DFT results

Task: estimate the DD-PBE0 on HSE06 geometries result for Ti on Zr's site next to interstitial F in monoclinic ZrO2 [P21/c] (charge -2, spin 1/2, about C1 symmetry, nucleus: Zr with 7 O at 2.03 to 2.33 Å, 3.74 Å from the atom with the most spin) (remark: not checked against measurements).
Answer: ⁹¹Zr quadrupole coupling constant CQ -34.9 MHz

Q: What does HSE give for an aluminum atom occupying a hafnium lattice site adjacent to an aluminum atom occupying a hafnium lattice site in HfZrO₄ (hafnium zirconate) [Pc] (polar orthorhombic phase, Hf and Zr in alternate (001) planes, charge -1, spin 1/2, about C1 symmetry, nucleus: Zr with 7 O at 2.05 to 2.35 Å, 3.52 Å from the atom with the most spin) (remark: this charge is never the stable one)?
A: The ⁹¹Zr quadrupole coupling constant CQ is -27.3 MHz, the EFG asymmetry parameter η is 0.75, the Voronoi atomic spin population ρ is -0.001 electrons, the l = 0 projected spin population in the atom's PAW sphere is -0.001 electrons and the atomic d spin population ρd (PAW sphere) is -0.001 electrons.